Calculated properties

CuAlGeS4 [I-4]
functional: r²SCAN
calculated band gap: 2.1 eV

wurtz-stannite Cu2FeSiS4
functional: r²SCAN
calculated band gap: 0.9 eV

K2MnTe2 [Ibam]
functional: r2SCAN+rVV10
calculated band gap: 2.7 eV

Zn3TeS2 [Cc]
functional: r²SCAN
calculated band gap: 2.0 eV

Cu3FeS4 [I-42m]
functional: r²SCAN
calculated band gap: 0.0 eV

BaTaS3 [P63/mmc]
functional: r²SCAN
calculated band gap: 0.0 eV

Ba2Mn(PO4)2 [P21/c]
functional: r2SCAN+U
calculated band gap: 4.3 eV

K2NiF4-type Sr2CoO4
functional: r²SCAN
calculated band gap: 0.0 eV

CaCu2F8 [I422]
functional: r²SCAN
calculated band gap: 1.8 eV

LuBi2O4Cl [P4/mmm]
functional: r²SCAN
calculated band gap: 1.8 eV

Ag2AlBSe4 [I-4]
functional: r²SCAN
calculated band gap: 1.8 eV

SrMgB2O5 [P21/c]
functional: r²SCAN
calculated band gap: 5.5 eV

Sr3TeSe2 [P-3m1]
functional: r2SCAN+rVV10
calculated band gap: 2.1 eV

MgCdO2 [Cm]
functional: r²SCAN
calculated band gap: 1.5 eV

BaZn(SeO3)2 [P21/c]
functional: r²SCAN
calculated band gap: 4.3 eV
experimental value: BaZn(SeO3)2 (monoclinic): optical gap = 3.8 eV

bismuth(III) arsenate (BiAsO4) [I41/a]
functional: r²SCAN
calculated band gap: 3.5 eV